Calculated properties

DFT-r2SCAN predicts that non-polar orthorhombic (Pbcn) HfO2 with Al on 12.5% of the cation sites and compensating vacancies on 3.12% of the O sites, with the dopants clustered on neighbouring sites (stress-free, Hf28Al4O62 cell) (remark: not checked against measurements) has an energy above the polar orthorhombic phase (Pca2_1) of 3.4 meV per formula unit.

DFT-PBEsol gives antipolar orthorhombic (Pbca) ZrO2 with Al on 6.25% of the cation sites, Gd on 6.25% of the cation sites and compensating vacancies on 3.12% of the O sites (stress-free, one quasi-random Zr28Al2Gd2O62 cell) (remark: not checked against measurements; a more distorted form of the stress-free polar phase is lower) an energy above the polar orthorhombic phase (Pca2_1) of -20.0 meV per formula unit.

HSE06 on r²SCAN+rVV10 geometries predicts that orthorhombic antipolar HfO<sub>2</sub> (space group No. 61, Pbca) containing lanthanum on 12.5% and niobium on 12.5% of its cation sites (stress-free, one quasi-random Hf24La4Nb4O64 cell) (remark: not checked against measurements) has an energy above the polar orthorhombic phase (Pca2_1) of 2.8 meV per formula unit.

HSE06 on r²SCAN+rVV10 geometries predicts that Ba-doped monoclinic Hf<sub>0.5</sub>Zr<sub>0.5</sub>O<sub>2</sub> (P21/c) with Ba on 6.25% of cation sites and charge-compensating vacancies on 3.12% of O sites (stress-free, one quasi-random Hf15Zr15Ba2O62 cell) (remark: not checked against measurements) has an energy above the polar orthorhombic phase (Pca2_1) of -34.6 meV per formula unit.

DFT-PBEsol predicts that antipolar o-Hf<sub>0.5</sub>Zr<sub>0.5</sub>O<sub>2</sub> (Pbca) doped with 6.25 cat.% Ta and with N on 3.12% of the anion sites (stress-free, one quasi-random Hf15Zr15Ta2O62N2 cell) (remark: not checked against measurements) has an energy above the polar orthorhombic phase (Pca2_1) of -12.4 meV per formula unit.

HSE06 on r²SCAN+rVV10 geometries predicts that tetragonal P42/nmc ZrO<sub>2</sub> with In and Ta substituting 12.5% and 12.5% of the cations, respectively (stress-free, one quasi-random Zr24In4Ta4O64 cell) (remark: the same calculation in r2SCAN+rVV10 missed its lab check) has an energy above the polar orthorhombic phase (Pca2_1) of 26.0 meV per formula unit.

DFT-PBEsol predicts that Hf<sub>0.5</sub>Zr<sub>0.5</sub>O<sub>2</sub> in the non-polar Pbcn phase with Mo substituting on 12.5% of cation sites and cation vacancies on 6.25% of cation sites compensating the charge (stress-free, one quasi-random Zr14Hf12Mo4O64 cell) (remark: not checked against measurements) has an energy above the polar orthorhombic phase (Pca2_1) of -8.6 meV per formula unit.

DFT-PBEsol predicts that t-ZrO<sub>2</sub> (space group P42/nmc) co-doped with 6.25% Y and 6.25% Sc on cation sites plus 3.12% compensating V_O per O site (stress-free, one quasi-random Zr28Y2Sc2O62 cell) (remark: the same calculation in r2SCAN+rVV10 missed its lab check; a more distorted form of the stress-free polar phase is lower) has an energy above the polar orthorhombic phase (Pca2_1) of -22.2 meV per formula unit.